With HISS, we obtain for a normal Hf-O bond near the amorphous HfO2/amorphous SiO2 interface (model 2) (0.9 Å into the amorphous HfO2 from interface 1, total charge 0, reaction: among the atoms of Hf-O + H2, a step that breaks Hf-O and H-H and forms Hf-O, Hf-H, Hf-O and O-H) (remark: one path at one site in one model; a more direct path may be much lower; may include a change elsewhere in the stack; not checked against measurements) an E_TS relative to neutral site + H2(g) of 1.79 eV.